orthorhombic Al4P3As [Amm2], under biaxial strain of +2% in the (001) plane | DFT (PBE) | electron band mass: 0.35 m0
β-SnSe | DFT (r2SCAN) | electron band mass: 0.20 m0
orthorhombic CrNbO4 [Cmcm], in the CrVO4 lattice | SCAN | electron band mass: 0.81 m0
double perovskite Sr2MgWO6 [I4/m], under biaxial strain of -3% in the (001) plane | DFT (PBEsol) | electron band mass: 1.27 m0
WMoS4 [R3m], +2.25% biaxial strain in the (0001) plane | DFT (r2SCAN) | electron band mass: 0.60 m0
WSSe, two-dimensional crystal, +1% in-plane uniaxial strain perpendicular to the shortest lattice vector | RPBE | electron band mass: 0.38 m0
trigonal TiSiO4 [P321] | DFT (PBEsol) | electron band mass: 2.11 m0
orthorhombic Pb3F5Br [Cmc2_1], external pressure of 4.5 GPa | BLYP (remark: doubtful) | electron band mass: 0.97 m0